Calculations on AlInCu2Se4 in #82 with HSE06 yield a lattice thermal conductivity along the most conductive direction at 300 K from the Boltzmann transport equation with HSE06 of 5.11 W m⁻¹ K⁻¹.

Calculations on V2ThCaO8 in #119 with HSE06 yield a lattice thermal conductivity along the most conductive direction at 300 K from the Boltzmann transport equation with HSE06 of 6.97 W m⁻¹ K⁻¹ and a relative increase in HSE06 κph at T = 300 K with all elements monoisotopic of 0.16 %.